* GeNbO$_{3}$ in No. 38: DFT (PBE) atomic volume 13.5 Å³/atom
* AlZnScC$_{2}$ in No. 115, at a pressure of 3 GPa: DFT (PBEsol) atomic volume 12.9 Å³/atom